Computed values

Within HSE06, Si on In's site next to a vacancy of P in zinc-blende InP (space group F-43m) (charge +1, spin 1/2, about Cs symmetry, nucleus: In with 3 P at 2.59 to 2.67 Å and 1 In at 3.22 Å, 4.13 Å from the atom with the most spin, mean of 2 alike) (remark: the isotropic part lacks core polarization) is found to have an isotropic ¹¹⁵In hyperfine coupling a of 229 MHz and an axial ¹¹⁵In hyperfine coupling b (A∥ = a + 2b) of 7.35 MHz.
The complex formed by a molybdenum-for-indium substitution and a silicon-for-indium substitution in bixbyite In<sub>2</sub>O<sub>3</sub> (charge +2, spin 1, on the In site with 6 O at a mean 2.19 Å and the In site with 6 O at a mean 2.19 Å, about C1 symmetry, nucleus: In with 6 O at 2.13 to 2.29 Å, 3.34 Å from the atom with the most spin) was studied in HSE06 (remark: the isotropic part lacks core polarization), where its isotropic ¹¹⁵In hyperfine coupling a equals 115 MHz and its axial ¹¹⁵In hyperfine coupling b (A∥ = a + 2b) equals 2.30 MHz.
In on Hf's site next to Ta on Hf's site in monoclinic HfO2 (space group P21/c) (charge -1, spin 1/2, about C1 symmetry, nucleus: In with 7 O at 2.11 to 2.41 Å, part of the defect, 3.27 Å from the atom with the most spin) was studied in DD-PBE0 on HSE06 geometries (remark: the isotropic part lacks core polarization), where its isotropic ¹¹⁵In hyperfine coupling a equals 200 MHz and its axial ¹¹⁵In hyperfine coupling b (A∥ = a + 2b) equals 1.08 MHz.